{"formula": "α-cristobalite SiO2(101) slab terminated by 4.9 single Si–OH groups per nm² of surface", "case": "etch step (*NH)SiF2(CH3) + HF(g) + NH3(g) → *NH2 + NH3(g) + SiF3(CH3)(g) (HF breaking the last Si-N back bond, with NH3 as the proton's relay), supercell cross-section 1.63 nm²", "xc": "RPBE//r2SCAN+rVV10", "remark": "r2SCAN+rVV10 missed its lab check on barriers; a lower path may exist; a proton is already shared or passed in the adsorbed state", "barrier height ΔE‡ above the adsorbed pre-reaction complex [eV]": 0.53}
{"formula": "H-terminated Ge(111) with one H per top-layer Ge atom", "case": "etch step (*Ge)3GeI + I2(g) → (*Ge)2GeI2 + *GeI (I2 breaking the Ge-Ge back bond), 1.25 nm^2 surface supercell", "xc": "HSE06-D3(BJ)//r2SCAN+rVV10", "remark": "r2SCAN+rVV10 missed its lab check on barriers; a lower path may exist; other bonds change too", "barrier height measured from the adsorbed state [eV]": 1.91, "ΔETS (relative to the separated reactants) [eV]": 1.33, "highest overall barrier between any state and a later state on the energy profile [eV]": 1.91}
{"formula": "H-terminated Si(100)-(2×1) with one H per dimer atom", "case": "reaction Si-H* + Si3H8 → Si-SiH2(SiH3)* + SiH4 (ligand exchange on a hydrogen-ended surface), slab area 1.18 nm² per cell", "xc": "HSE06-D3(BJ)//r2SCAN+rVV10 with a ωB97M-V cluster correction", "remark": "not checked against measurements", "intrinsic activation energy (adsorbed state to transition state) [eV]": 2.55, "ΔETS (vs. separated reactants) [eV]": 1.92, "reverse activation barrier Ea,r with respect to the adsorbed products [eV]": 2.67, "overall ΔE‡ including the desorption step (greatest rise from any state to any that follows it) [eV]": 2.55}
{"formula": "NH2/NH-terminated β-Si3N4(0001) (6.0 NH2/nm², 6.0 NH/nm²)", "case": "etch step (*N)TiF3 + HCl(g) → *NH + TiClF3(g) (HCl breaking the last Ti-N back bond; once the site has reacted with 2 HF; Ti in place of the reacting Si atom; the site also has a dative bond to *NH; the site also has a dative bond to *NH2), supercell cross-section 1.50 nm²", "xc": "HSE06-D3(BJ)//r2SCAN+rVV10", "remark": "r2SCAN+rVV10 missed its lab check on barriers; a higher saddle may lie on the way; a lower path may exist; a proton is already shared or passed in the adsorbed state; the reference surface relaxed to a lower form", "barrier height ΔE‡ above the adsorbed pre-reaction complex [eV]": 4.33}